At the r2SCAN level, hexagonal Al2Mg6Zn (P-62m, no. 189) shows a ρλ product along the least favorable axis of 12.3 ×10⁻¹⁶ Ω m². At the r²SCAN+U level, Y2Be2FeSi2O10 (P21/c) shows an elastic modulus c44 of 94.7 GPa, an elastic modulus c55 of 93.5 GPa, an elastic modulus c66 of 81.2 GPa, an elastic modulus c15 of 13.7 GPa, an elastic modulus c25 of 9.1 GPa and an elastic modulus c35 of 14.7 GPa.